Calculated properties

## gas-phase dissociative electron attachment e⁻ + SiMe3(StBu) → SiMe3 + StBu⁻
B2GP-PLYP-D3(BJ)//ωB97X-D3(BJ) results
remark: not checked against measurements
thermochemical threshold energy at 0 K: 1.84 eV

## gas-phase EI fragmentation pathway RuF(NH2) + e⁻ → [RuF]⁺ + NH2 + 2e⁻
r²SCAN-D4//ωB97X-D3(BJ) results
remark: not checked against measurements
thermochemical threshold energy at 0 K: 11.63 eV

## gas-phase dissociative electron attachment e⁻ + InCl3(PMe3) → InCl3⁻ + PMe3
r²SCAN-D4//ωB97X-D3(BJ) results
remark: not checked against measurements
thermochemical threshold energy at 0 K: -0.99 eV

## gas-phase dissociative electron attachment e⁻ + GeMe2I2 → GeMeI2 + CH3⁻
B2GP-PLYP-D3(BJ)//ωB97X-D3(BJ) results
remark: not checked against measurements
thermochemical threshold energy at 0 K: 3.20 eV

## the gas-phase dissociative electron attachment e⁻ + MoOBr2 → MoBr2⁻ + O
r²SCAN-D4//ωB97X-D3(BJ) results
remark: not checked against measurements
thermochemical threshold energy at 0 K: 4.22 eV

## gas-phase ion-pair formation e⁻ + GeH3(OiPr) → GeH3⁻ + OiPr⁺ (rearranged) + e⁻
r²SCAN-D4//ωB97X-D3(BJ) results
remark: not checked against measurements
thermochemical threshold energy at 0 K: 7.60 eV

## gas-phase dissociative electron attachment e⁻ + W(O)Me → WMe + O⁻
B2GP-PLYP-D3(BJ)//ωB97X-D3(BJ) results
remark: not checked against measurements
thermochemical threshold energy at 0 K: 6.14 eV

## gas-phase dissociative ionization e⁻ + MoOCl(NEtMe) → MoOCl + NEtMe⁺ (rearranged) + 2 e⁻
r²SCAN-D4//ωB97X-D3(BJ) results
remark: not checked against measurements; a ground state's spin is unsure
thermochemical threshold energy at 0 K: 8.64 eV

## the gas-phase dissociative ionization e⁻ + Si(iPr)F3 → Si(iPr)F2⁺ + F + 2 e⁻
r²SCAN-D4//ωB97X-D3(BJ) results
remark: not checked against measurements
thermochemical threshold energy at 0 K: 14.36 eV

## gas-phase dissociative electron attachment e⁻ + InMe(OH2) → InMe⁻ + H2O
CCSD(T)//ωB97X-D3(BJ) results
remark: not checked against measurements
thermochemical threshold energy at 0 K: 0.06 eV

## TeOCl⁺ + O + 2e⁻ channel in electron ionization of gaseous TeO2Cl
ωB97M-V//ωB97X-D3(BJ) results
remark: not checked against measurements
thermochemical threshold energy at 0 K: 11.50 eV

## the gas-phase dissociative ionization e⁻ + TiH2Cl → TiHCl⁺ + H + 2 e⁻
PBE0-D3(BJ)//ωB97X-D3(BJ) results
remark: not checked against measurements
thermochemical threshold energy at 0 K: 10.19 eV

## gas-phase electron-impact dissociative ionization CHCl2I + e⁻ → Cl⁺ + CHClI + 2e⁻
B2GP-PLYP-D3(BJ)//ωB97X-D3(BJ) results
remark: this method's mean absolute error is over its lab check's limit
thermochemical threshold energy at 0 K: 15.95 eV

## gas-phase dissociative electron attachment e⁻ + RhCp(cod) → Rh(cod)⁻ + Cp, cod: 1,5-cyclooctadiene
PBE0-D3(BJ)//ωB97X-D3(BJ) results
remark: not checked against measurements; a ground state's spin is unsure
thermochemical threshold energy at 0 K: 3.89 eV

## gas-phase dissociative ionization e⁻ + MoCpH(CO)2 → MoCpH(CO) + CO⁺ + 2 e⁻
ωB97M-V//ωB97X-D3(BJ) results
remark: not checked against measurements; a ground state's spin is unsure
thermochemical threshold energy at 0 K: 16.12 eV

## gas-phase dissociative ionization e⁻ + ZrCl4(thf) → ZrCl4 + THF⁺ + 2 e⁻, thf: tetrahydrofuran
B2GP-PLYP-D3(BJ)//ωB97X-D3(BJ) results
remark: not checked against measurements
thermochemical threshold energy at 0 K: 10.36 eV

## the gas-phase dissociative electron attachment e⁻ + Ga(NHMe) → Ga + NHMe⁻
CCSD(T)//ωB97X-D3(BJ) results
remark: not checked against measurements
thermochemical threshold energy at 0 K: 2.95 eV

## gas-phase dissociative ionization e⁻ + TaCl4(NEtMe) → TaCl3(NEtMe)⁺ + Cl + 2 e⁻
ωB97M-V//ωB97X-D3(BJ) results
remark: not checked against measurements
thermochemical threshold energy at 0 K: 10.15 eV

## electron-induced cleavage of a free AsH(OH) molecule into neutral AsH, the OH⁺ fragment ion and 2 outgoing electrons
r²SCAN-D4//ωB97X-D3(BJ) results
remark: not checked against measurements
thermochemical threshold energy at 0 K: 16.23 eV

## the gas-phase dissociative electron attachment e⁻ + AsH2(NH2) → AsH(NH2)⁻ + H
ωB97M-V//ωB97X-D3(BJ) results
remark: not checked against measurements
thermochemical threshold energy at 0 K: 2.09 eV

## gas-phase dissociative electron attachment e⁻ + Si(OMe)(OEt) → Si(OMe) + OEt⁻
ωB97M-V//ωB97X-D3(BJ) results
remark: not checked against measurements
thermochemical threshold energy at 0 K: 3.23 eV

## gas-phase dissociative electron attachment e⁻ + Te(SiMe3) → Te⁻ + SiMe3
ωB97M-V//ωB97X-D3(BJ) results
remark: not checked against measurements
thermochemical threshold energy at 0 K: 1.06 eV

## dissociative electron capture by InI yielding In⁻ + I in the gas phase
B2GP-PLYP-D3(BJ)//ωB97X-D3(BJ) results
remark: not checked against measurements; an atom's spin-orbit lowering may be too small
thermochemical threshold energy at 0 K: 3.08 eV

## process e⁻ + ZnCl2(OH2) → ZnCl(OH2)⁻ + Cl (DEA, gas phase, product anion as loosely associated fragments)
r²SCAN-D4//ωB97X-D3(BJ) results
remark: not checked against measurements
thermochemical threshold energy at 0 K: 2.43 eV